Calculated properties

The (11-20) surface of LiGeBiTe3 (P3m1) (6.4 Å film) was studied in DFT (LDA), where its valence band maximum below the vacuum level equals 5.0 eV.
Within rVV10, an ultrathin sheet of orthorhombic InS$_6$Sb$_3$ (Cmc2$_1$, No. 36) (1-layer) is found to have a valence band maximum below the vacuum level of 6.0 eV.